formula, space group, case, functional, remark, formation enthalpy [eV/atom], experimental value
Sc3In2Al3N8, Cm, Cm order with 67% unlike pairs, LDA, doubtful: it includes the strain energy of another functional's geometry, -1.3, -
Al5P4Sb, No. 82, -, PBEsol, -, -0.5, -
Mo6SbS8, No. 148, -, PW91, doubtful: it includes the strain energy of another functional's geometry, -0.6, -
Ga2Al3BSb6, P3m1, -, PBE, -, 0.0, -
Ag2CdGeSe4, No. 1, -, PBEsol, -, -0.3, -
Hf9V4As, No. 194, -, PBE, -, -0.2, -
ε-MoO3, -, -, LDA, doubtful: it includes the strain energy of another functional's geometry, -2.2, MoO3 (Pnma): formation enthalpy = -180 kcal/mol
PdP2, No. 15, -, rVV10, doubtful: it includes the strain energy of another functional's geometry, -0.4, -